First-principles data

| Crystal | Space group | Case | Theory | Remark | Result | observed |
|---|---|---|---|---|---|---|
| Na₅SbSe₈W(151) surface | Fdd2 | - | r2SCAN+rVV10 | - | specific surface energy 0.30 J/m^2 | - |
| Cs₂Te | Pnma | - | HSEsol | - | E_form -1.15 eV atom⁻¹ | formation enthalpy = -361.42 kJ/mol, or -1.2486 eV/atom (solution calorimetry) |
| La22YThOTe46 | P1 | - | r²SCAN | - | E_form -1.64 eV atom⁻¹ | - |
| Tm7P3S6 | P-31m | - | r2SCAN+rVV10 | - | E_form -2.20 eV atom⁻¹ | - |
| Ba₅P₃ | R3̄m | - | r2SCAN+rVV10 | - | crystallographic density Dx 3.59 g cm⁻³; formation energy with respect to competing phases 158 meV atom⁻¹; cohesive energy per atom 3.75 eV atom⁻¹; total DOS at the Fermi energy 0.52 per eV per atom | - |
| Au₄Ru₃V₉ | P4mm | - | r²SCAN | - | crystallographic density Dx 11.14 g cm⁻³; formation energy with respect to competing phases 102 meV atom⁻¹; cohesive energy per atom 4.85 eV atom⁻¹; total DOS at the Fermi energy 0.59 per eV per atom | - |
| Ba3Cu2ScInO5Te2 | I4mm | (100) surface | r²SCAN | - | E_vac − EF 2.86 eV | - |
| Cu₃Ga₂IrO₆ | P6₃/mcm | - | r²SCAN | - | net magnetization 0.00 μB per atom | - |
| GaHf₃N₃Y₂ | Cmcm | - | r²SCAN | - | crystallographic density Dx 9.73 g cm⁻³; formation energy with respect to competing phases -6 meV atom⁻¹; cohesive energy per atom 6.46 eV atom⁻¹; total DOS at the Fermi energy 0.27 per eV per atom | - |
| LuO₃Ti | Cc | - | r²SCAN | - | bulk elastic modulus 170 GPa | - |
| graphane (CH) | P3̄m1 | - | r²SCAN | - | net magnetization 0.00 μB per atom | - |
| Pb₂RaSe₂Te(010) surface | Cmcm | - | r2SCAN+rVV10 | - | E_vac − E_VBM 4.20 eV | - |
| Hf₁₆Mg₁₅N₃₂W(111) surface | Pmm2 | - | r²SCAN | may be polar | specific surface energy 4.98 J/m^2 | - |
| HfO₈Rb₄Y₂Zn | Cmce | - | G0W0 from r2SCAN | - | theoretical G0W0 band gap 5.23 eV | - |
| CaLaN₃ | P4/nmm | - | r²SCAN | - | crystallographic density Dx 4.69 g cm⁻³; formation energy with respect to competing phases 56 meV atom⁻¹; cohesive energy per atom 5.02 eV atom⁻¹ | - |
| MgNiO₂ | R3̄m | - | r2SCAN+U | - | mean atomic volume 9.2 Å3/atom | - |